First-principles data

According to RPBE ΔSCF on r2SCAN+rVV10 geometries, a Cl atom (bonded to Cl) of intact adsorbed Cl2 on Ir(111) with a quarter monolayer of O adsorbed at fcc hollows in a (2×2) pattern (0.98 nm⁻² coverage) (remark: not checked against measurements; at best metastable, as a reacted form is lower) has a Cl 2p3/2 binding energy plus the adsorbate-free surface's work function, minus the same level's binding energy for Cl bonded to Cl in gas-phase Cl2 of -6.25 eV. At the r2SCAN ΔSCF level, a Zn atom (neighbours O at 1.86, 1.91 and 1.97 Å; nearest metal Zn at 2.72 Å; 2.33 Å from the defect) at an O vacancy (charge +2; the missing O was bonded to 1 In, 1 Ga and 2 Zn; nearest metals Zn at 2.0 Å, Zn at 2.3 Å, In at 2.6 Å, Ga at 2.6 Å and In at 3.3 Å) in amorphous multicomponent oxide with In, Ga and Zn cations in a mole ratio of 3:1:2 (remark: not checked against measurements; a learned potential made the glass; without the cell's charged background, about 0.2 eV higher per unit of positive charge) shows an EB(Zn 2p) − ⟨EB(Zn 2p, defect-free film)⟩ of 0.95 eV. According to BEEF-vdW on rev-vdW-DF2 geometries, an ordered monolayer of the amine C8H19N (R-NH2 → RNH2*, R = octyl) on (001) face of bare monoclinic HfO2 (surface density 3.79 molecules per nm², 1 in each cell) (remark: not checked against measurements) has a SAM formation energy per molecule vs the unfunctionalized surface and gas-phase precursor (negative if exothermic) of -1.64 eV. According to r2SCAN+rVV10, Hf_{In} in indium aluminum arsenide (In3AlAs4) (P-43m) (ordered alloy) has a Bader charge of the Hf atom in charge state +1 of 1.86 e. According to r2SCAN+rVV10//rev-vdW-DF2, Al(Me-amd) adsorbed on Al-terminated θ-CuAl2(001) precovered with 8.2 N per nm² (1.46 nm² cell, Me-amd: N,N'-dimethylacetamidinate) (remark: the same calculation in rev-vdW-DF2 missed its lab check on clean surfaces; the surface itself rearranges; the search may have missed a lower arrangement of the layer; may include a further rebuilding of the surface; it binds differently on the clean surface) has an E_ads − E_ads(clean surface), positive if weaker of -0.37 eV. At the r2SCAN + Boltzmann transport with a constant relaxation time level, YMgAl (P-62m) (r2SCAN structure) (remark: this method missed its lab check on Hall coefficients for a constant mean free path; the mean Hall coefficient's sign depends on the scattering that is assumed; so anisotropic that a polycrystal's value can lie far from the mean) shows a low-field ordinary Hall constant at 295 K for a field applied along the a direction (positive if hole-like) of -13.1 ×10⁻¹⁰ m³/C, a low-field ordinary RH (295 K, H ∥ c) of 50.1 ×10⁻¹⁰ m³/C and a direction-averaged ordinary low-field Hall coefficient RH at 295 K (negative for electrons) of 7.96 ×10⁻¹⁰ m³/C. According to harmonic transition-state theory on optB88-vdW//rev-vdW-DF2, NH3* → NH2* + H* on Ni/Si-terminated NiSi(111) (remark: the same calculation in rev-vdW-DF2 missed its lab check on barriers) has a log10 of the forward rate constant in s⁻¹ at 200 °C of 6.7, a log10 of the forward rate constant in s⁻¹ at 300 °C of 7.6, a log10 of the forward rate constant in s⁻¹ at 400 °C of 8.3, a log10 of the backward rate constant in site⁻¹ s⁻¹ at 300 °C and unit coverages of 1.1 and a reactive sticking coefficient at 300 °C (log10) of 0.0. At the PBE0-D3(BJ) on r2SCAN+rVV10 geometries level, the reaction Si-CH3 + HF → Si-F + CH4 of one molecule with one Si-CH3 bond in hydrogenated amorphous silicon carbide (a-SiC:H, 42 at.% H, Si40C44H60 cell) (at one 1.89 Å bond picked for a low product, with the attacked Si bonded to 4 C, and the leaving C to 3 H and 1 Si at angles of 104°, 109° and 122° to the bond) (remark: not checked against measurements; the glass is a bond-switching model) shows a relative energy ΔE of the reactant complex (free gas + empty glass = 0) of -0.36 eV. According to scalar-relativistic ωB97M-V, the Ni + Ge system (two neutral atoms in free space) (most stable electronic state found, E = 0 for the dissociated atoms) (remark: not checked against measurements) has a pair potential V(r) at r = 2 Å of -1.734 eV. At the transition-state theory on HSE06-D3(BJ)//r2SCAN+rVV10 with a CCSD(T) cluster correction level, the etch step (*O)3Si(CH3) + HF(g) → (*O)2SiF(CH3) + *OH (HF breaking the Si-O back bond) on single-silanol-terminated (101) surface of α-cristobalite SiO2 with a hydroxyl density of 4.9 nm⁻² (supercell cross-section 1.63 nm²) (remark: r2SCAN+rVV10 missed its lab check on barriers) shows a log10 of the elementary-step rate per free surface site in s⁻¹ from the gas at p = 1 Torr and T = 25 °C of -17.5, a log10 of the elementary-step rate per free surface site in s⁻¹ from the gas at p = 1 Torr and T = 250 °C of -9.0, a log10 of the elementary-step rate per free surface site in s⁻¹ from the gas at p = 1 Torr and T = 600 °C of -4.4, a log10 of the forward rate constant (s⁻¹) at 25 °C, starting from the adsorbed reactant of -16.3, a log10 of the forward rate constant (s⁻¹) at 250 °C, starting from the adsorbed reactant of -4.1 and a log10 of the forward rate constant (s⁻¹) at 600 °C, starting from the adsorbed reactant of 2.5. At the r2SCAN+rVV10 level, an F atom (in F4P; bonded to P; F-P 1.55 Å; one of 2 alike) of reacted PF5 (split into F4HOP (with OH from the slab, with no bond to the surface) and F (on Al)) on hydroxylated (0001) surface of α-Al2O3 with a bridging OH density of 15.3 nm⁻² (0.73 nm⁻² coverage) (remark: other products may be lower) shows a height above the topmost non-hydrogen atom of the adsorbate-free surface of 4.5 angstrom. According to hybrid DFT (HSE06), V_O in TiN(001)/a-Al2O3/TiN(001) with 5.2 additional O/nm² (in a-Al2O3, 3.9 Å from the outermost atomic plane of the electrode at interface 1, coordinated by 3 Al, 8.6×10¹³ cm⁻²) (remark: one site in one model) has a number of electrons the electrode gains from the defect, from Bader analysis of 0.87 and a shortest Al–Al interatomic distance across the vacancy of 3.21 angstrom. According to scalar-relativistic r2SCAN, the Ti + As system (two neutral atoms in free space) (most stable electronic state found, E = 0 for the dissociated atoms) (remark: not checked against measurements) has a pair potential V(r) at r = 0.6 Å of 686.3 eV, a pair potential V(r) at r = 0.7 Å of 414.2 eV and a pair potential V(r) at r = 0.8 Å of 262.9 eV. According to LAK on r2SCAN geometries, an O atom (bonded to 1 In and 2 Ga; 2.75 Å from the defect) at an O vacancy (charge +2; the missing O was bonded to 3 In and 1 Ga; nearest metals Ga at 2.1 Å, In at 2.3 Å, In at 2.6 Å, In at 2.6 Å and Ga at 3.3 Å) in amorphous InGaZnO4 of low density (5.53 g/cm³) (remark: such values missed their lab check; a learned potential made the glass; includes a lasting rearrangement of the glass) has a C_Q(¹⁷O) of 5.20 MHz. According to DFT (r2SCAN), polar orthorhombic (Pca21) HfO2 with Al on 6.25% of the cation sites, Si on 3.12% of the cation sites and compensating vacancies on 1.56% of the O sites (stress-free, one quasi-random Hf29Al2SiO63 cell, uniform polarization reversal through the tetragonal structure) (remark: the same calculation in r2SCAN+rVV10 missed its lab check; the tetragonal structure is distorted; real films switch at far lower fields) has an intrinsic coercive field for forward switching, from the steepest slope of the energy path of 17.0 MV/cm and a theoretical intrinsic coercivity from the steepest slope of the polarization-reversal path, backward of 7.6 MV/cm. According to r2SCAN+rVV10, the reaction Si-CH3 + HCl → Si-Cl + CH4 of one molecule with one Si-CH3 bond in carbon-doped oxide (SiCOH) with one CH3 per Si (amorphous Si22C22O33H66 model) (for one representative 1.84 Å Si–C bond, attacked Si coordinated by 3 O and 1 C, leaving C by 3 H and 1 Si, at 109°, 112° and 112° to the breaking bond) (remark: not checked against measurements; the glass is a bond-switching model) has a relative energy ΔE of the reactant complex (free gas + empty glass = 0) of -0.49 eV. At the RPBE on r2SCAN geometries level, Pt_{Ti} in TiSi2 (titanium disilicide) (Fddd) (chemical potentials bounded by the elemental phases or spontaneous vacancy formation, competing compounds not considered) (remark: not checked against measurements) shows an E_sol(Pt), Ti-rich, μ_Pt = E_bulk(Pt) of 1.18 eV and an E_sol(Pt), Si-rich, μ_Pt = E_bulk(Pt) of -0.37 eV. At the rev-vdW-DF2 level, the surface reaction cyclo[C(CH2CH3)CH2CH2CH2CH]* → cyclo[C(CH2CH3)CH2CH2CHCH]* + H* over the Al-terminated (100) plane of RuAl (remark: this method missed its lab check) shows a barrier height from the adsorbed reactant to the transition state of 0.90 eV and an apparent activation barrier, referenced to the gas-phase reactant of -0.09 eV. According to r2SCAN+rVV10, monoclinic Hf0.5Zr0.5O2 (P21/c) containing V substituents at 12.5% of cation sites, with charge neutrality kept by cation vacancies at 3.12% of cation sites (unstressed, disorder represented by a single Zr14Hf13V4O64 quasirandom cell) has an effective coordination of O atoms of 2.9 and an average length of bonds to O of 2.051 angstrom. At the LAK on r2SCAN geometries level, an O atom (bonded to 3 In; 3.46 Å from the defect) at an O vacancy holding two H (charge 0; as two H on metals; the missing O was bonded to 4 In; nearest metals In at 2.2 Å, In at 2.2 Å, In at 2.2 Å, In at 2.3 Å and In at 3.7 Å) in amorphous multicomponent oxide with In, Ga and Zn cations in a mole ratio of 4:1:1 (remark: such values missed their lab check; a learned potential made the glass; includes a lasting rearrangement of the glass) shows a C_Q(¹⁷O) of 4.40 MHz. At the r2SCAN+rVV10//rev-vdW-DF2 level, the reaction Ru(cod)(CO)* → Ru(cod)* + CO* on Ru(0001) (cod: 1,5-cyclooctadiene) (remark: this method puts whole depositions too far uphill) shows a reaction energy relative to isolated adsorbed species, without coadsorbate interactions of 0.11 eV. At the DFT (LDA) level, wurtzite-structure AlN containing 16.7 at.% magnesium and 16.7 at.% titanium relative to total cations ((0001) film, +1% epitaxial strain, one Al32Mg8Ti8N48 SQS supercell) (remark: the same calculation in r2SCAN+rVV10 missed its lab check) shows a high-frequency dielectric constant perpendicular to the c axis of 5.37 and an εzz^∞ (z ∥ c) of 5.78. At the DFT (r2SCAN) level, an In atom (bonded to 6 O at 2.06 to 2.56 Å) in amorphous In-Ga-Zn oxide (In:Ga:Zn = 2:1:1) (defect-free, quenched sample 4) (remark: such values missed their lab check, which had only other elements; a learned potential made the glass) shows a ¹¹⁵In quadrupolar coupling constant C_Q of 279 MHz and an electric field gradient asymmetry parameter of 0.44. At the a collision-limit estimate on ωB97M(2)//PBE0-D3(BJ) level, the gas-phase reaction [GaBr]2 → 2 GaBr (remark: not checked against measurements) shows a log10 of an upper bound on the high-pressure rate constant in s⁻¹ at 200 °C of 9.7, a log10 of an upper bound on the high-pressure rate constant in s⁻¹ at 300 °C of 10.9 and a log10 of an upper bound on the high-pressure rate constant in s⁻¹ at 400 °C of 11.7.